DFT results

Compound & Space group & System & Functional & Remark & Result \\
\hline
amorphous SiO2 with 4.1 OH per nm² & - & O atom (in a molecule with no bond to the surface; bonded to C; one of 6 alike) of intact adsorbed Mo(CO)6, coverage 0.69 per nm² & HSE06 ΔSCF on r²SCAN+rVV10 geometries & not checked against measurements; one small patch, and a learned potential made the glass; the surface is metastable, as it has a lower form & core-level O 1s binding-energy shift (relative to O bonded to C in gaseous hexacarbonylmolybdenum) -0.60 eV \\
monoclinic HZO & #7 & O interstitial complexed with H in an interstitial position, polar orthorhombic phase, Hf and Zr in alternate (001) planes, charge -1, on the O site with 2 Hf at 2.04 to 2.14 Å and 1 Zr at 2.17 Å, atom: O with 1 H at 0.98 Å, 1 Hf at 2.13 Å, 2 Zr at 2.24 to 2.34 Å and 5 O at 2.35 to 2.75 Å, part of the defect & r²SCAN ΔSCF & such values missed their lab check & O 1s core-level binding energy shift relative to the average over O sites in the perfect crystal 0.93 eV; initial-state contribution to the O 1s core-level shift relative to the average over O sites in the perfect crystal 0.37 eV; final-state contribution to the O 1s core-level shift relative to the average over O sites in the perfect crystal 0.56 eV \\
interface model of monoclinic HfO$_{2}$(001) on a-SiO$_{2}$ & - & O atom (bonded to 1 Si at 1.71 Å and 2 Hf at 2.08 to 2.12 Å; 2.0 Å from the defect's centre; 0.1 Å into the monoclinic HfO2 from the interface) at an O vacancy (charge -1; spin moment 1 μB; 0.2 Å into the monoclinic HfO2 from the interface) in a stack & r²SCAN ΔSCF on HSE06 geometries & atoms' shifts narrowly missed their lab check; one small model of the interface; the mean of any spin-split line & O 1s binding energy shift with respect to the average peak position within the monoclinic HfO$_{2}$ without the defect -0.15 eV \\
amorphous phase of InGaZnO$_{4}$ (3 K/ps quench) & - & O atom (of a hydroxyl; neighbours Ga at 1.86 Å (which has 4 O), Zn at 1.95 Å (2 O); H at 0.993 Å; 0.99 Å from the defect) at interstitial H (charge -1; as a hydroxyl; nearest metals Ga at 2.4 Å, Zn at 2.5 Å, Ga at 2.5 Å, Zn at 2.7 Å and Zn at 2.8 Å) & LAK ΔSCF on r²SCAN geometries & a learned potential made the glass; it may ionize in a larger cell; metals trap two of the electrons, and in HSE06 such forms are almost never as stable as charge +1; includes a lasting rearrangement of the glass; without the cell's charged background, about 0.2 eV higher per unit of positive charge & ΔBE(O 1s) relative to the O mean in the defect-free film 0.70 eV \\
amorphous In-Ga-Zn oxide (In:Ga:Zn = 2:1:1) & - & O atom (neighbours Ga at 1.89 Å (which has 4 O), In at 2.11 Å (6 O), Zn at 2.14 Å (4 O), In at 2.25 Å (6 O); 3.95 Å from the defect) at an O vacancy (charge +2; the missing O was bonded to 2 In, 1 Ga and 1 Zn; nearest metals Zn at 2.2 Å, Ga at 2.4 Å, In at 2.4 Å, In at 2.6 Å and Zn at 3.5 Å) & HSE06 ΔSCF on r²SCAN geometries & not checked against measurements; a learned potential made the glass; without the cell's charged background, about 0.2 eV higher per unit of positive charge & ΔBE(O 1s) relative to the O mean in the defect-free film 0.44 eV \\
a-In–Ga–Zn–O with cation ratio In:Ga:Zn = 5:1:3 & - & O atom (neighbours Zn at 1.84 Å (which has 3 O), Zn at 2.01 Å (5 O), In at 2.18 Å (6 O), In at 2.22 Å (6 O); 3.13 Å from the defect) at an O vacancy (charge +2; the missing O was bonded to 1 Ga and 2 Zn; nearest metals Zn at 2.4 Å, Zn at 2.5 Å, Ga at 2.7 Å, In at 2.9 Å and Ga at 3.4 Å) & r²SCAN ΔSCF & not checked against measurements; a learned potential made the glass; without the cell's charged background, about 0.2 eV higher per unit of positive charge & ΔBE(O 1s) relative to the O mean in the defect-free film 0.24 eV \\
wurtzite zinc(II) oxide & - & Sn substituting for Zn complexed with Al substituting for Zn, charge +1, atom: O with 1 Al at 1.76 Å, 2 Zn at 2.00 Å and 1 Sn at 2.39 Å, 1.8 Å from the defect & PBEsol ΔSCF on r²SCAN geometries & such values missed their lab check & ΔBE(O 1s) vs. defect-free bulk 0.19 eV \\
amorphous ZrO$_{2}$/amorphous SiO$_{2}$ heterostructure & - & mean line of the regular O atoms inside the amorphous SiO2 in a stack & HSE06 ΔSCF & one small model of the interface; includes this model's interface dipole & O 1s XPS peak shift towards higher binding energy from the average position inside the amorphous ZrO$_{2}$ 1.91 eV \\
SiO2 on Si(111) & - & O atom (bonded to 2 Si at 1.59 to 1.78 Å with an angle of 120°; 2.3 Å from the defect's centre; 5.8 Å into the amorphous SiO2 from the interface) at interstitial H (charge -1; 6.0 Å into the amorphous SiO2 from the interface) in a stack & HSE06 ΔSCF & atoms' shifts narrowly missed their lab check; one small model of the interface & ΔBE(O 1s) vs. the interior mean of defect-free amorphous SiO$_{2}$ -2.55 eV \\
m-HfO$_{2}$(010) with TiN(001) top and bottom electrodes and 3.7 additional O atoms per nm² & - & O atom (bonded to 1 Ti at 1.81 Å and 1 Hf at 1.97 Å with an angle of 122°; 2.5 Å from the defect's centre; 1.9 Å into the monoclinic HfO2(010) from the electrode's outer plane) at interstitial F (2.6 Å into the monoclinic HfO2(010) from the electrode's outer plane) in a stack & LAK ΔSCF on r²SCAN geometries & atoms' shifts narrowly missed their lab check; one small model of the interface; includes a wider rearrangement of the stack; the shift's zero is unsure by a few tenths of an eV & O 1s core-level shift relative to the mean binding energy 3 to 5.5 Å from the metal in defect-free monoclinic HfO$_{2}$(010) -1.04 eV \\
monoclinic HfO2 & P21/c & Ti on Hf's site, charge 0, atom: O with 3 Hf at 2.12 to 2.20 Å and 1 Ti at 2.31 Å, 2.3 Å from the defect & PBEsol ΔSCF on r²SCAN geometries & such values missed their lab check & O 1s binding energy shift with respect to the corresponding site in the pristine bulk -0.27 eV; O 1s core-level binding energy shift relative to the average over O sites in the perfect crystal -0.03 eV \\
hexagonal La2O3 & P-3m1 & interstitial H, charge -1, atom: O with 4 La at 2.36 to 2.48 Å, 4.6 Å from the defect & HSE06 ΔSCF on r²SCAN geometries & such values missed their lab check & O 1s binding energy shift with respect to the corresponding site in the pristine bulk -0.15 eV; O 1s core-level binding energy shift relative to the average over O sites in the perfect crystal -0.02 eV \\
amorphous indium gallium oxide with an atomic In:Ga ratio of 1:1 & - & O atom (of those within 4 Å) whose 1s level changes most at an O vacancy holding one H (charge -1; with two electrons trapped on metals) & r²SCAN ΔSCF & not checked against measurements; a learned potential made the glass; without the cell's charged background, about 0.2 eV higher per unit of positive charge; some sites may ionize in a larger cell; most sites are probably less stable than at charge +1 & mean O 1s core-level binding-energy shift over 10 sites (relative to the O mean in the defect-free film) -0.49 eV; shift in O 1s core-electron binding energy (ΔCEBE) from the O average of the film without defects, minimum of 10 sites -0.91 eV; O 1s core-level binding energy shift relative to the O average in the defect-free film (maximum over 10 sites) 0.01 eV \\
O(2×1)/Mo(110) with threefold-hollow adsorption at θ_O = 0.5 & - & O atom (in OH; bonded to H, and to 3 Mo of the surface) of the adsorbed product of the step H2O → OH* + H* (H2O dissociates at a bond to H), coverage 0.89 × 10¹⁴ cm⁻² & PBEsol ΔSCF on r²SCAN+rVV10 geometries & not checked against measurements; the product may have lower forms & work-function-corrected O 1s binding energy shift vs. O with 2 bonded H neighbours in H$_{2}$O vapour (Φ of the adsorbate-free surface added) -2.49 eV \\
HfSiO$_{4}$ on (001)-oriented Si & - & O atom (bonded to 2 Si at 1.64 to 1.66 Å with an angle of 141°; 4.2 Å from the defect's centre; 0.1 Å into the Si from the interface) at a Si dangling bond (backed by three Si) (charge -1; 0.3 Å into the Si from the interface) in a stack & HSE06 ΔSCF & atoms' shifts narrowly missed their lab check; one small model of the interface; includes this model's interface dipole & ΔBE(O 1s) vs. the interior mean of defect-free amorphous HfSiO$_{4}$ -0.79 eV \\
amorphous ZrO2 on amorphous Al2O3 & - & O atom (bonded to 4 Al at 1.79 to 2.06 Å; 4.5 Å from the defect's centre; 4.1 Å into the amorphous Al2O3 from the interface) at an O vacancy (charge 0; 3.1 Å into the amorphous Al2O3 from the interface) in a stack & PBEsol ΔSCF on HSE06 geometries & atoms' shifts narrowly missed their lab check; one small model of the interface; includes a wider rearrangement of the stack; includes this model's interface dipole & ΔBE(O 1s) vs. the interior mean of defect-free amorphous ZrO$_{2}$ 1.93 eV; O 1s initial-state shift with respect to the average binding energy in the interior of the amorphous ZrO$_{2}$ without the defect 0.86 eV; core-hole relaxation contribution to the O 1s chemical shift vs. the defect-free a-ZrO$_{2}$ interior average 1.07 eV \\
Ge(100)-p(2×2) (clean, buckled dimers) & - & O atom (bonded to C, and to Ge of the surface) of intact adsorbed HCOOH, coverage 0.78 × 10¹⁴ cm⁻² & PBEsol ΔSCF on r²SCAN+rVV10 geometries & not checked against measurements; less sure, as electrons probably drifted into a level that the hole pulls down & O 1s binding energy minus that of O bonded to C in gaseous HCOOH -0.99 eV \\
pristine TiN(100) & - & O atom (bonded to C, and to Ti of the surface; accepting an H bond from O) of intact adsorbed hexafluoroacetylacetone (enol), coverage 0.86 × 10¹⁴ cm⁻² & r²SCAN ΔSCF on r²SCAN+rVV10 geometries & not checked against measurements; at best metastable, as a reacted form is lower & core-level O 1s binding-energy shift (relative to O bonded to C in gaseous Hhfac, after adding the adsorbate-free surface's work function) -4.63 eV; initial-state part of the O 1s shift (relative to O bonded to C in gaseous Hhfac, after adding the adsorbate-free surface's work function) -2.28 eV; final-state (screening) part of the O 1s shift (relative to O bonded to C in gaseous Hhfac, after adding the adsorbate-free surface's work function) -2.35 eV \\
amorphous indium gallium oxide with an atomic In:Ga ratio of 1:2 & - & O atom (of a hydroxyl; neighbours In at 2.11 Å (which has 6 O), In at 2.24 Å (5 O); H at 0.976 Å; 0.98 Å from the defect) at interstitial H (charge -1; as a hydroxyl; nearest metals In at 2.6 Å, In at 2.7 Å, Ga at 2.9 Å, Ga at 3.0 Å and Ga at 3.2 Å) & r²SCAN ΔSCF & a learned potential made the glass; metals trap two of the electrons, and in HSE06 such forms are almost never as stable as charge +1; includes a lasting rearrangement of the glass; without the cell's charged background, about 0.2 eV higher per unit of positive charge & ΔBE(O 1s) relative to the O mean in the defect-free film 0.40 eV \\
H-terminated Si(100)-(2×1) (one H per dimer atom) & - & O atom (in C4H9O; bonded to C, and to Si of the surface) of reacted butanal (turned into C4H9O (with H from the slab, on Si)), coverage 0.85 × 10¹⁴ cm⁻² & PBEsol ΔSCF on r²SCAN+rVV10 geometries & not checked against measurements; other products may be lower & core-level O 1s binding-energy shift (relative to O bonded to C in gaseous butanal) -2.05 eV \\
C-type scandium(III) oxide & - & O vacancy defect, charge 0, atom: O with 4 Sc at 2.10 to 2.14 Å, 2.7 Å from the defect & PBEsol ΔSCF on r²SCAN geometries & such values missed their lab check & ΔBE(O 1s) vs. defect-free bulk 0.01 eV \\
Al2O3/SiO2 on Si(001) & - & O atom (bonded to 2 Si at 1.59 to 1.62 Å with an angle of 128°; 2.4 Å into the amorphous SiO2 from the Si/SiO2 interface at the channel's upper face) in a stack & PBEsol ΔSCF on HSE06 geometries & atoms' shifts narrowly missed their lab check; one small model of the interface & shift in oxygen 1s binding energy from the average for atoms inside the amorphous SiO$_{2}$ layer atop the channel -0.21 eV; O 1s binding energy shift due to initial-state effects, relative to the line averaged over the interior of the amorphous SiO$_{2}$ film on the channel's upper side -0.18 eV; screening term in ΔE$_{B}$(O 1s), with zero at the interior mean of the a-SiO$_{2}$ film on the top surface of the channel -0.03 eV \\
amorphous Ga2O3 & - & O atom (neighbours Ga at 1.82 Å (which has 4 O), Ga at 1.84 Å (4 O), Ga at 2.04 Å (4 O); 2.53 Å from the defect) at an O vacancy holding two H (charge 0; as two H on metals; the missing O was bonded to 3 Ga; nearest metals Ga at 1.8 Å, Ga at 1.8 Å, Ga at 2.5 Å, Ga at 3.1 Å and Ga at 3.5 Å) & r²SCAN ΔSCF & not checked against measurements; a learned potential made the glass & ΔBE(O 1s) relative to the O mean in the defect-free film -0.59 eV \\
a-In–Ga–Zn–O with cation ratio In:Ga:Zn = 2:1:2 & - & O atom (of a hydroxyl; neighbours Zn at 1.93 Å (which has 4 O), Zn at 2.07 Å (4 O), In at 2.43 Å (5 O); H at 0.979 Å; 0.98 Å from the defect) at interstitial H (charge +1; as a hydroxyl; nearest metals Zn at 2.4 Å, Zn at 2.5 Å, In at 2.8 Å, Ga at 3.0 Å and In at 3.1 Å) & r²SCAN ΔSCF & a learned potential made the glass; without the cell's charged background, about 0.2 eV higher per unit of positive charge & ΔBE(O 1s) relative to the O mean in the defect-free film 1.82 eV \\
amorphous Ga-Zn oxide (Ga:Zn = 1:2) & - & O atom (neighbours Zn at 1.92 Å (which has 4 O), Zn at 1.99 Å (3 O), Zn at 1.99 Å (5 O), Zn at 2.04 Å (4 O); 2.59 Å from the defect) at interstitial H (charge -1; as H on metal; nearest metals Zn at 1.7 Å, Zn at 1.7 Å, Zn at 2.6 Å, Ga at 2.6 Å and Zn at 3.4 Å) & r²SCAN ΔSCF & not checked against measurements; a learned potential made the glass; usually not the lowest form at this charge; without the cell's charged background, about 0.2 eV higher per unit of positive charge & ΔBE(O 1s) relative to the O mean in the defect-free film -0.69 eV \\
a-In–Ga–Zn–O with cation ratio In:Ga:Zn = 1:1:4 & - & O atom (of those within 4 Å) whose 1s level changes most at an O vacancy (charge 0) & HSE06 ΔSCF on r²SCAN geometries & not checked against measurements; a learned potential made the glass; some sites may ionize in a larger cell; some sites include a lasting rearrangement of the glass & mean O 1s core-level binding-energy shift over 16 sites (relative to the O mean in the defect-free film) -0.07 eV; shift in O 1s core-electron binding energy (ΔCEBE) from the O average of the film without defects, minimum of 16 sites -0.62 eV; O 1s core-level binding energy shift relative to the O average in the defect-free film (maximum over 16 sites) 0.45 eV; O 1s binding energy shift scatter (1σ, 16 sites) 0.35 eV; mean core-level binding-energy shift ΔE$_{B}$ of O 1s (4 sites bonded to 1 Ga and 3 Zn, zero at the O average of the defect-free film) 0.12 eV; O 1s XPS binding-energy shift from the element's average in the defect-free film (mean over the 4 sites 4-fold coordinated by Zn) -0.10 eV \\
Al2O3 on In-terminated InAs(001) & - & O atom (bonded to 1 Al at 1.80 Å and 2 In at 2.05 to 2.13 Å; 0.2 Å into the InAs from the interface) in a stack & r²SCAN ΔSCF on HSE06 geometries & atoms' shifts narrowly missed their lab check; one small model of the interface; includes this model's interface dipole & O 1s XPS peak shift towards higher binding energy from the average position inside the amorphous Al$_{2}$O$_{3}$ -1.33 eV \\
Mo(110)/a-SiO$_{2}$/Mo(110) (+1.8 O/nm²) & - & O atom (bonded to 1 Si at 1.60 Å and 1 Mo at 1.95 Å with an angle of 151°; 2.0 Å into the amorphous SiO2 from the electrode's outer plane) in a stack & PBEsol ΔSCF on r²SCAN geometries & atoms' shifts narrowly missed their lab check; one small model of the interface; the stack has a lower, rebuilt form; the shift's zero is unsure by a few tenths of an eV & O 1s XPS chemical shift referenced to the average binding energy of amorphous SiO$_{2}$ sites 3 to 5.5 Å from the metal -1.81 eV; O 1s BE shift excluding final-state screening, referenced to the mean line of the amorphous SiO$_{2}$ region 3 to 5.5 Å from the metal -0.30 eV; ΔBE(O 1s) from final-state screening (vs. a-SiO$_{2}$ average at 3–5.5 Å from the metal) -1.51 eV \\
amorphous HfO$_{2}$/amorphous InGa$_{3}$Zn$_{2}$O$_{8}$ heterostructure & - & O atom (bonded to 3 Hf at 2.02 to 2.29 Å; 2.1 Å from the defect's centre; 5.6 Å into the amorphous HfO2 from the interface) at an O vacancy (charge +2; 5.8 Å into the amorphous HfO2 from the interface) in a stack & PBEsol ΔSCF on HSE06 geometries & atoms' shifts narrowly missed their lab check; one small model of the interface; includes this model's interface dipole & ΔBE(O 1s) vs. the interior mean of defect-free amorphous InGa$_{3}$Zn$_{2}$O$_{8}$ -0.34 eV; O 1s initial-state shift with respect to the average binding energy in the interior of the amorphous InGa$_{3}$Zn$_{2}$O$_{8}$ without the defect -0.34 eV; core-hole relaxation contribution to the O 1s chemical shift vs. the defect-free a-InGa$_{3}$Zn$_{2}$O$_{8}$ interior average 0.00 eV \\
zinc-blende SiGe & - & O in an interstitial position complexed with P substituting for Ge, an ordered alloy, charge -1, atom: O with 2 Si at 1.72 to 1.73 Å, part of the defect & HSE06 ΔSCF on r²SCAN geometries & such values missed their lab check; one k-point can split like atoms by about 0.3 eV & ΔE$_{B}$(O 1s) relative to O_i (q = 0) -0.88 eV \\
o-Hf$_{0.5}$Zr$_{0.5}$O$_{2}$(100)/a-Al$_{2}$O$_{3}$ heterostructure & - & O atom (bonded to 3 Al at 1.75 to 1.97 Å; 2.4 Å from the defect's centre; 2.4 Å into the amorphous Al2O3 from the interface) at interstitial H (charge -1; 2.3 Å into the amorphous Al2O3 from the interface) in a stack & r²SCAN ΔSCF on HSE06 geometries & atoms' shifts narrowly missed their lab check; one small model of the interface; the alloy is an ordered stand-in; includes a wider rearrangement of the stack; atoms move off their sites; includes this model's interface dipole & core-level O 1s binding-energy shift (relative to the mean line inside the orthorhombic Hf0.5Zr0.5O2 without the defect) -0.51 eV \\
cubic indium sesquioxide & - & P substituting for O, charge +1, atom: O with 1 P at 1.70 Å and 2 In at 2.21 to 2.23 Å, 1.7 Å from the defect & HSE06 ΔSCF on r²SCAN geometries & such values missed their lab check & ΔBE(O 1s) vs. defect-free bulk 1.51 eV \\